As dangling bond (backed by one As, one Ga and one In) with added H near the interface of Al2O3 on As-terminated In0.5Ga0.5As(001), depth 1.3 Å in In<sub>0.5</sub>Ga<sub>0.5</sub>As from interface 2, between its lower As-terminated (001) face and Al<sub>2</sub>O<sub>3</sub> by HISS (remark: one site in one model; shallow levels aren't counted; a lower structure may be missing) => charge state stable throughout the band gap of In<sub>0.5</sub>Ga<sub>0.5</sub>As 0.00 e